Simulation summary

At the r²SCAN level, LaCe2YS4 (P2/m) shows a La 5d partial density of states at the Fermi level per eV per La atom of 0.77, a La 4f partial density of states at the Fermi level per eV per La atom of 0.18, a Ce 5d partial density of states at the Fermi level per eV per Ce atom of 0.78, a Ce 4f partial density of states at the Fermi level per eV per Ce atom of 0.91, an Y 4d partial density of states at the Fermi level per eV per Y atom of 0.74 and a S 3p partial density of states at the Fermi level per eV per S atom of 0.052.
According to r²SCAN, Ni3Zn2Al (P-3m1) has a bandwidth of hyperbolic dispersion of 0.00 eV and an interband ε2 averaged over 800–2500 nm of 12.
According to r²SCAN, Sr3Ir4Si4 (Immm) has a ħω_p of 3.25 eV, a Fermi velocity vF (rms) of 5.25 ×10⁵ m/s, a λ × ρ0 of 26.7 ×10⁻¹⁶ Ω m², a smallest intraband plasma frequency of 2.00 eV, a largest intraband plasma frequency of 4.65 eV and a product of bulk resistivity and mean free path (ρ0λ) along the optimal axis of 14.4 ×10⁻¹⁶ Ω m².
According to r2SCAN+rVV10, Bi₅Sr₁₂P₂ (C2/m, #12) has a dNN(Sr–P) of 2.97 Å and a dNN(Sr–Bi) of 3.31 Å.
According to r2SCAN+rVV10, Pm₂PrRb₃S₆ (C2/m, #12) has an effective mass of electrons of 0.56 m0.
According to r²SCAN, Ru5Ir (P-62m) has a modulus of elasticity in shear of 207 GPa, an elastic modulus (E) of 519 GPa, a transverse contraction ratio of 0.25, a theoretical density of 14.2 g/cc, a bulk modulus −V(∂P/∂V) of 348 GPa and an A^U of 0.05.
According to r2SCAN+U+rVV10, Pd₂CoO₆ (P3̄1m, #162) has an in-plane (ab) electron effective mass of 1.5 m0 and an electron effective mass along the c axis of 2.5 m0.
At the r2SCAN+U level, Li2CoGeO4 (Pc) shows a number of electrons in occupied 2p states per O atom of 5.2 and an O 2p-band center vs. VBM (occupied states) of -2.99 eV.
At the r2SCAN+U level, Ta₃PuCs₂O₁₂ (R3̄m, #166) shows an energy above the hull (EAH) of 36 meV atom⁻¹ and a theoretical density of 6.99 g/cc.
At the r²SCAN level, GaFe₂Sc (Pmma, #51) shows a magnitude of CQ(Ga) of 25.1 MHz and a highest Ga NQR frequency of 12.6 MHz.
According to r2SCAN+rVV10, SnAg₂BaTeS₃ (P1, #1) has a C44 of 17.8 GPa, a C55 of 14.8 GPa, a C66 of 15.5 GPa, a C14 of -3.4 GPa, a C15 of 6.6 GPa and a C16 of -5.4 GPa.
At the r2SCAN+rVV10 level, C10H14MnN8O2 (P-1) shows a net magnetization of 0.00 μB per atom.